Computed values

According to transition-state theory on rev-vdW-DF2//r2SCAN+rVV10, the reaction [Cl]* + Hf(NMe2)4 → NMe2* + [Cl]Hf(NMe2)3 (Hf(NMe2)4 = tetrakis(dimethylamido)hafnium) at a full inhibitor layer of dichlorodimethylsilane (bound by SiMe2Cl2 → SiC2H6* + 2 Cl*; 2.0 per nm²) on bare W(110) (1.48 nm² cell, gas at 10 Pa) (remark: not checked against measurements; from a constrained structure, not a true saddle; with estimated vibrations) has a log10 of the forward rate constant from the adsorbed state (s⁻¹) at 250 °C of 0.9. According to transition-state theory on optB88-vdW//r2SCAN+rVV10, the reaction C8H18O3P* + H2O → OctPO3H2 + OH* at a full inhibitor layer of octylphosphonic acid (bound by OctPO3H2 + OH* → PC8H17O3* + H* + H2O; 5.0 per nm²) on amorphous HfO2 with 6.7 OH per nm² (1.19 nm² cell, gas at 10 Pa) (remark: r2SCAN+rVV10 missed its lab check on layers' densities and losses; one patch of a glass that a learned potential made; other bonds change too; with estimated vibrations) has an E$_a$ for desorption of the gaseous product (Arrhenius, 250 °C) of 1.84 eV and a log10[k$_{des}$(product) (s⁻¹)] at 250 °C of 4.7. At the r2SCAN+rVV10 level, the reaction Ru(cymene)(chd·H)* + H2 → RuH(cymene)(chd·H)* + H* (with that H on an atom that held the fragment) on β-Si3N4(0001) with 6.0 OH and 6.0 NH per nm², carrying the product of O-H* + Ru(cymene)(chd) → O-Ru(cymene)(chd·H)* (1.50 nm² of surface per supercell) (remark: the slab has a lower form) shows an atoms-in-molecules (AIM) charge of the reacting O atom at the transition state of -1.57 e and an atoms-in-molecules (AIM) charge of the reacting Ru atom at the transition state of 0.85 e. At the r2SCAN+rVV10 level, the reaction Hf(NMe2)4 → C8H23HfN4* + H* (by C-H scission; Hf(NMe2)4 = tetrakis(dimethylamido)hafnium) at a full inhibitor layer of p-toluidine (bound by toluidine → C7H8N* + ½ H2; 1.9 per nm²) on bare Ru(0001) (1.57 nm² cell) (remark: not checked against measurements) shows a reaction energy with the products still adsorbed, referenced to the separated reactants of -0.24 eV.